Calculated properties

GeN$_{4}$Si$_{2}$Sn [I$\bar{4}$, no. 82] by PBEsol => average volume per atom 12.6 A^3/atom
Ag$_{2}$GaInPt$_{4}$ [P4/mmm, no. 123], ε$_{biax}$ = +2% in the (001) plane by PET-MAD-S 1.6 (machine-learned potential) => average volume per atom 16.4 A^3/atom
Co$_{5}$PdPt$_{2}$ [R3m, no. 160], non-spin-polarized by PBEsol => average volume per atom 12.0 A^3/atom
AlSc$_{3}$Te$_{6}$ [R$\bar{3}$, no. 148] by PBEsol => average volume per atom 27.5 A^3/atom